Computed values

At the rev-vdW-DF2 level, the reaction chain-C6* → 2 CCC* on Al-terminated θ-CuAl2(001) (chain-C6: a chain of bare carbon atoms) (remark: not checked against measurements; the surface itself rearranges) shows a ΔE of reaction with adsorbates at infinite separation of 0.41 eV.

According to RPBE//rev-vdW-DF2, CH3C(C)CH* dissociation to CH3C(C)C* + H* at the (111) surface of nickel (remark: not checked against measurements) has a ΔE of reaction with adsorbates at infinite separation of 0.17 eV.

According to rev-vdW-DF2 on r2SCAN+rVV10 geometries, the reaction Hf-N + NH3 → Hf-NH2 + H-N of one molecule with one Hf-N bond in amorphous Hf2Si2O5N2 (at one 2.38 Å bond picked as typical, with the attacked Hf bonded to 4 O and 2 N, and the leaving N to 2 Si and 2 Hf at angles of 94°, 96° and 141° to the bond) (remark: the same calculation in r2SCAN+rVV10 missed its lab check on reaction energies; a learned potential made the glass; other bonds change too; the search is unsure in glasses with a metal) has a ΔrE relative to the infinitely separated molecule and glass, negative if exoergic of 1.00 eV.

According to RPBE//rev-vdW-DF2, the surface dissociation step TiI3* + * → TiI2* + I* on Si/Ti-terminated Ti5Si3(0001) (remark: this method puts whole depositions too far uphill; its magnetic state may differ from rev-vdW-DF2's; the program warned about an electronic state) has a ΔE of reaction with adsorbates at infinite separation of -0.50 eV.

At the optB88-vdW//r2SCAN+rVV10 level, the reaction O-H* + hexyne → O-(hexyne·H)* (hexyne = 3-hexyne) on TiN(111) ending in a complete oxygen layer at the would-be nitrogen sites, with every third O atom bonded to H (supercell area of 0.93 nm²) (remark: not checked against measurements) shows a reaction energy from the separated reactants to the adsorbed products of -1.45 eV.

At the optB88-vdW//r2SCAN+rVV10 level, the reaction N-H* + HfCl4 → N-HfCl3* + HCl at a full inhibitor layer of acetylacetone (enol) (bound by Hacac + NH2* → C5H7O2* + NH3; 3.4 per nm²), less one molecule per cell, on amorphous Si3N4 with 4.3 NH2 and 4.3 NH per nm² (1.16 nm² cell) (remark: not checked against measurements; its edge-sharing tetrahedra may be unusually reactive; one patch of a glass that a learned potential made; the separated products may be too high; the slab has a lower form) shows a reaction energy to the fully separated products, referenced to the separated reactants of 0.58 eV.

At the optB88-vdW//rev-vdW-DF2 level, the reaction CH2CC* → CHCC* + H* on Si-terminated PtSi(011) (axes b < a < c) (remark: not checked against measurements) shows a ΔE of reaction with adsorbates at infinite separation of 0.75 eV.

At the rev-vdW-DF2 level, the surface step Si2H6* + Br* ⟶ SiH3SiH2* + HBr* on C54-type TiSi2(111) terminated by Si (remark: not checked against measurements) shows a ΔE of reaction with adsorbates at infinite separation of 0.86 eV.

According to rev-vdW-DF2//r2SCAN+rVV10, the reaction [C2H3O2]* + HfCp2Me2 → Me* + [C2H3O2]Hf(C5H5)2Me (HfCp2Me2 = bis(cyclopentadienyl)dimethylhafnium) at a full inhibitor layer of acetic acid (bound by AcOH + OH* → C2H3O2* + H2O; 3.4 per nm²), less one molecule per cell, on amorphous SiO2 film surface with an areal OH density of 4.1/nm² (supercell area of 1.45 nm²) (remark: not checked against measurements; one patch of a glass that a learned potential made; the slab has a lower form) has a reaction energy from the separated reactants to the adsorbed products of -1.91 eV and a reaction energy to the fully separated products, referenced to the separated reactants of -0.91 eV.

At the r2SCAN+rVV10 level, the reaction [C4H9S]* + HfCp2Cl2 → Cl* + [C4H9S]Hf(C5H5)2Cl (HfCp2Cl2 = dichlorobis(cyclopentadienyl)hafnium) at a full inhibitor layer of butanethiol (bound by BuSH → C4H9S* + ½ H2; 5.7 per nm²), less one molecule per cell, on clean Ru(0001) (supercell area of 1.57 nm²) (remark: not checked against measurements) shows a reaction energy to the fully separated products, referenced to the separated reactants of 1.24 eV.

According to optB88-vdW//rev-vdW-DF2, TiHI3* dissociation to TiI3* + H* on the (110) face of the γ phase of TiAl, Al-terminated (remark: this method puts whole depositions too far uphill) has a ΔE of reaction with adsorbates at infinite separation of -0.05 eV.

At the optB88-vdW//rev-vdW-DF2 level, the formation of SiClOC(CH3)(CHC(CH3)(O))* and Cl* from SiCl2OC(CH3)(CHC(CH3)(O))* on the IrSi(011) surface terminated by Si atoms (axes chosen so that b < a < c) (remark: not checked against measurements) shows a ΔE of reaction with adsorbates at infinite separation of -0.94 eV.

At the RPBE//rev-vdW-DF2 level, the reaction Rh(EtCp)(cod)* + O* → Rh(cyclo[CH2CH2CHCHCH2CHCHCH])(EtCp)* + OH* on Rh(211) (cod: 1,5-cyclooctadiene) (remark: this method puts whole depositions too far uphill) shows a ΔE of reaction with adsorbates at infinite separation of -1.00 eV.

At the rev-vdW-DF2 level, the reaction Ru(cyclo[CCHCHCHCHCH])(chd)* → Ru(chd)* + cyclo[CCHCHCHCHCH]* on Al-terminated RuAl(100) (chd: 1,3-cyclohexadiene) (remark: this method puts whole depositions too far uphill) shows a ΔE of reaction with adsorbates at infinite separation of 0.25 eV.

At the r2SCAN+rVV10 level, the etch step (*NH)2(*O)Si(OH) + HF(g) → (*NH)(*O)SiF(OH) + *NH2 (HF breaking the Si-N back bond, with a neighbouring group of the surface as the proton's relay) on amorphous Si2N2O surface with 1.7 NH2/nm², 3.4 OH/nm² and 3.4 NH/nm² (fourfold-coordinated Si, initially 1.62/1.66 Å from its O neighbors and 1.70/1.73 Å from its N neighbors, 1.70 Å bond dissociates, 1.18 nm² simulation cell) (remark: not checked against measurements; its edge-sharing tetrahedra may be unusually reactive; one patch of a glass that a learned potential made; one site of one small amorphous model; the surface is metastable, as it has a lower form) shows an energy of reaction (infinitely separated reactants to product) of 0.48 eV.

At the r2SCAN on r2SCAN+rVV10 geometries level, the reaction Si-O + HCl → Si-Cl + H-O of one molecule with one Si-O bond in fluorosilicate glass (SiOF) with 7 atomic percent fluorine (model composition Si36F8O68) (at one 1.62 Å bond picked for a low product, with the attacked Si bonded to 1 F and 3 O, and the leaving O to 2 Si at an angle of 135° to the bond) (remark: the same calculation in r2SCAN+rVV10 missed its lab check on reaction energies; the glass is a bond-switching model) shows a ΔrE relative to the infinitely separated molecule and glass, negative if exoergic of -0.02 eV.